Simulation summary

amorphous InGaZnO4 (cooled at 270 K/ps), In atom (with a share of the trapped electrons; neighbours O at 2.12, 2.19, 2.27, 2.34 and 2.37 Å; nearest metal Ga at 2.76 Å; 2.04 Å from the defect) at an O vacancy (charge 0; the missing O was bonded to 2 In and 1 Ga; nearest metals Ga at 1.1 Å, In at 2.0 Å, In at 3.0 Å, Zn at 3.2 Å and In at 3.6 Å) by r2SCAN (remark: such values missed their lab check, which had only other elements; a learned potential made the glass; includes a lasting rearrangement of the glass) => quadrupole coupling C_Q of ¹¹⁵In 275 MHz, field-gradient asymmetry η 0.39